(021)-oriented LaYTe$_{3}$ surface (Cmcm), outermost layer half a plane of Y, subsurface Te by r2SCAN+rVV10 -> perpendicular relaxation of the outermost yttrium atoms away from the slab's central plane -1.42 Å